Compound  Space group  System  Method  Remark  Result  expt.
tetragonal Bi₂FeAlO₆  P4/mmm  -  PBE+U  -  calculated band gap 0.0 eV  -
tetragonal TaO₂F  P4₂/mmc  ε_biax = +1.5% in the (001) plane  GGA-PBE  -  energy relative to the unstrained cell 9.143 meV/atom; mean in-plane stress, positive in tension 6.501 GPa  -
rhombohedral PbCdSeTe  R3m  -  PET-OMat-S (machine-learned potential)  -  shear modulus (Hill average) 15.27 GPa; Young's modulus (Hill average) 41.19 GPa; elastic constant C11 67.41 GPa; elastic constant C12 36.28 GPa; elastic constant C13 34.95 GPa; elastic constant C33 61.79 GPa  -
rhombohedral ScYO₃  R3c  -2.25% [0001] uniaxial strain  DFT-LDA  -  calculated smallest direct gap 4.284 eV  -
hexagonal RhCo  P6̄m2  ε_biax = -1.2% in the (101̄0) plane  GGA-PBEsol  -  density of states within about 0.2 eV of the Fermi level 1.264 states/eV per atom; mean Fermi velocity 3.272 10⁵ m/s; spin polarisation near the Fermi level 3.20 %; largest spin moment on one atom 1.841 μB; energy relative to the unstrained cell 5.494 meV/atom; mean in-plane stress, positive in tension -5.674 GPa  -
tetragonal SnCdSe₂  P4/mmm  -  AM05  -  density of states within about 0.2 eV of the Fermi level 0.199 states/eV per atom; mean Fermi velocity 7.338 10⁵ m/s  -
cubic CdF₂  Fm3̄m  at the lattice parameters of HgF₂  DFT-LDA  -  bulk modulus 89 GPa  unstrained CdF2 (fluorite, Fm-3m): bulk modulus 105.4 GPa (295 K, adiabatic, ultrasonic pulse)
WMoS2Te2  P3m1  +4.5% shear strain between [1-100] and [0001]  PBE+D3(BJ)  -  energy relative to the unstrained cell 3.279 meV/atom; shear stress 1.145 GPa  -
NaCl-type GaAs  -  -  GGA-PBEsol  -  density of states at the Fermi level 0.571 states/eV per atom; mean Fermi velocity 9.265 10⁵ m/s  -
TaWCN  Pmm2  -  MACE-MPA-0 (machine-learned potential)  -  bulk modulus 360 GPa  -
tetragonal Ba₂TiNbO₆  P4/mmm  pressure: 5 GPa  MACE-MPA-0 (machine-learned potential)  -  volume 13 Å³/atom  -
trigonal ordered BaHf₀.₅Zr₀.₅S₃  P3̄m1  -  GGA-PBE  -  volume 26 Å³/atom  -
tetragonal Na₂NiCl₄  I4₁/amd  ε_biax = +4.5% in the (001) plane  GGA-PBEsol  doubtful  spin polarisation near the Fermi level -99.33 %  -
orthorhombic GeF₂  Pnma  biaxially strained by +3% in the (010) plane, cell otherwise fixed  DFT-LDA  -  energy relative to the unstrained cell 3.592 meV/atom; mean in-plane stress, positive in tension 1.243 GPa  -
tetragonal ZrMoS₈  P422  -  SevenNet-l3i5 (machine-learned potential)  -  volume 20 Å³/atom  -
orthorhombic Si₈CGe₇  Amm2  +1% [100] uniaxial strain  GGA-PBE  -  density of states within about 0.4 eV of the Fermi level 0.064 states/eV per atom  -
Ta2ReMoS8  Pmm2  -  r2SCAN+D3(BJ)  -  volume 18 Å³/atom  -
orthorhombic LiInOTe  Pmm2  -  DFT-LDA  -  density of states within about 0.2 eV of the Fermi level 0.271 states/eV per atom; mean Fermi velocity 4.475 10⁵ m/s  -
NiSi2  Fm-3m  -2.4% uniaxial strain along [001], other dimensions held  PET-OMAD-S (machine-learned potential)  -  energy relative to the unstrained cell 5.369 meV/atom; uniaxial stress, positive in tension -5.658 GPa  -
hexagonal Zr₂V  P6̄m2  -  PW91  -  volume 20 Å³/atom  -
tetragonal Fe₂CoNi  P4/mmm  -  GGA-PBE  doubtful: it includes the strain energy of another functional's geometry  formation energy 0.0 eV/atom  -
cubic GdPtHgMg  F4̄3m  -  PET-OMat-S (machine-learned potential)  -  formation energy -0.7 eV/atom  -
GaAlNP  P3m1  -  GGA-PBEsol  -  lattice constant a 3.500 Å; lattice constant c 5.819 Å; density 3.811 g/cm³; mean distance to the nearest neighbour 2.035 Å  -
orthorhombic PtNi₅  Cmmm  +1% [001] uniaxial strain  GGA-PBE  -  lattice constant a 3.606 Å; lattice constant b 10.74 Å; lattice constant c 3.654 Å; density 11.46 g/cm³; mean distance to the nearest neighbour 2.507 Å; shortest distance from Ni to its first shell of neighbours 2.473 Å  -